First-principles data

## KBe2BO3F2 in R-3c
rSCAN results
remark: doubtful: it includes the strain energy of another functional's geometry
total energy with respect to the R32 structure: -0.010 meV atom⁻¹

## ilmenite-type zinc metastannate
revPBE results
remark: doubtful: it includes the strain energy of another functional's geometry
total energy with respect to the R32 structure: -7.36 meV atom⁻¹

## rutile SnO2 in P42/mnm
PBEsol results
remark: doubtful: it includes the strain energy of another functional's geometry
total energy with respect to the R32 structure: -452.1 meV atom⁻¹

## hexagonal YAlO3 in P63/mmc
MACE-MPA-0 (machine-learned potential) results
total energy with respect to the R32 structure: -140.1 meV atom⁻¹